{"formula": "glassy Sn15.5Ga11.4In10O63.1", "xc": "DFT-r2SCAN", "remark": "a learned potential made the glass", "low-frequency dielectric constant": 14.2}